First-principles data

gaseous IrH2(CH2CHCH2)(CO)2 was studied in ωB97X-D3(BJ), where its permanent dipole moment equals 2.20 D.
An In atom (with a share of the trapped electrons; neighbours O at 2.14, 2.14 and 2.18 Å; nearest metal In at 2.96 Å; 1.87 Å from the defect) at an O vacancy (charge 0; the missing O was bonded to 3 In; nearest metals In at 1.9 Å, In at 2.0 Å, In at 3.0 Å, Zn at 3.3 Å and In at 3.6 Å) in a-InGaZnO4 (low density, 4.75 g/cc) was studied in r2SCAN (remark: a learned potential made the glass), where its s-electron gain inside the atomic sphere vs. the same atom with no defect equals 0.13.
Within r2SCAN+rVV10, SnCl4/hydroxylated anatase TiO2(001), terminal OH density 4.7 nm⁻² (0.78 intact molecules per nm²) (remark: the real surface's reconstruction is left out) is found to have a net atoms-in-molecules (Bader) charge on the adsorbate of -0.05 e and a VL shift upon adsorption of 0.72 eV.
Within ωB97X-D3(BJ), the transition state of the gas-phase reaction Hf(CH3O)3Cp + Si(OH)(NH2)3 → Hf(OSi(NH2)3)(CH3O)3 + CpH (singlet path; second reactant: a molecular model of a silanol on nitride; surface modeled: silicon nitride) (remark: another of the model's groups binds in the highest saddle, which may lie too low) is found to have an interatomic distance R(H-C) of the incipient bond of 1.38 Å and a Mayer bond order of the forming H-C bond of 0.50.
An O atom (bonded to 1 In and 3 Zn; 3.71 Å from the defect) at an O vacancy (charge 0; the missing O was bonded to 2 In and 2 Zn; nearest metals In at 2.0 Å, In at 2.2 Å, Zn at 2.6 Å, Zn at 3.1 Å and In at 3.7 Å) in amorphous phase of In-Ga-Zn-O with 2:1:2 cation stoichiometry was studied in HSE06 on r2SCAN geometries (remark: such values missed their lab check; a learned potential made the glass; it may ionize in a larger cell), where its C_Q(¹⁷O) equals 2.21 MHz.
Within r2SCAN+rVV10, the band of the Ge-H stretch of GeH bonded to Ge and two Si (2 modes per cell) at the reacting site before the step H* + H* → H2(g) (at the two atoms of one dimer (Ge-H and Ge-H)) on otherwise unpassivated Si(001)-2×1 surface (A_cell = 2.4 nm²) is found to have a lowest harmonic normal-mode frequency within the band of 2074 cm-1 and an ω_harm (highest mode of the band) of 2082 cm-1.
Within PBE0-D3(BJ)//ωB97X-D3(BJ), the gas-phase ion-pair formation e⁻ + RhCp(CO)(NCMe) → RhCp(CO)⁻ + MeCN⁺ + e⁻ (NCMe: acetonitrile) (remark: not checked against measurements) is found to have a 0 K thermochemical limit for the reaction of 11.69 eV.
the gas-phase reaction PMe2(OEt) → PMe2 + OEt was studied in a collision-limit estimate on CCSD(T)//PBE0-D3(BJ) (remark: not checked against measurements), where its log10(k∞,max/s⁻¹) at 200 °C equals -19.5, its log10(k∞,max/s⁻¹) at 300 °C equals -12.6 and its log10(k∞,max/s⁻¹) at 400 °C equals -7.8.
Within HSE06 ΔSCF on r2SCAN geometries, a Ga atom (with a share of the trapped electrons; neighbours O at 1.85, 1.94 and 1.97 Å; nearest metal Ga at 2.58 Å; 1.32 Å from the defect) at an O vacancy (charge 0; the missing O was bonded to 2 Ga and 1 Zn; nearest metals Ga at 1.3 Å, Ga at 1.3 Å, Zn at 3.0 Å, Zn at 3.0 Å and Zn at 3.5 Å) in amorphous phase of In-Ga-Zn-O with 1:3:6 cation stoichiometry (remark: not checked against measurements; a learned potential made the glass; includes a lasting rearrangement of the glass) is found to have a Ga 2p chemical shift in binding energy, referenced to the average of all Ga sites in the defect-free film of -0.48 eV.
An N atom (in C6H18HfN3; bonded to 2 C and Hf; one of 3 alike) of the adsorbed product of the step O-H* + Hf(NMe2)4 → O-Hf(NMe2)3* + HNMe2 on OH/H-terminated Si0.5Ge0.5(100) (OH on Si and H on Ge of each dimer, alternating sides along the row) (at a coverage of 0.82/nm²) was studied in r2SCAN+rVV10 (remark: one random arrangement of the alloy; the product may have lower forms), where its d_min(N–C) equals 1.44 Å, its distance from N to its farthest bonded C neighbor equals 1.45 Å, its nitrogen–hafnium bond length equals 2.02 Å and its z coordinate relative to the highest non-hydrogen atom of the slab without adsorbate equals 2.9 Å.
Within PBEsol, gallium nitride (GaN) (space group P63mc, no. 186) (B4 structure, equitriaxial tension) (remark: not checked against measurements; the crystal gives way abruptly) is found to have a first-peak true stress of the perfect crystal under hydrostatic tensile loading of 29.5 GPa and an average linear strain (engineering) at peak stress of 12.5 %.
N_{O} in monoclinic HfO2 (O site, CN = 3 (Hf), d_avg = 2.08 Å, M = 0 μB (q = +5), 1 μB (q = +4)) was studied in r2SCAN (remark: it has rearranged away from the named sites; a lower electronic state was found; an unsure charge correction; one charge would lose its carrier to a band; such energies were too low in their lab check), where its vertical luminescence energy for conduction-band electron capture, initial defect charge +5 equals 3.46 eV.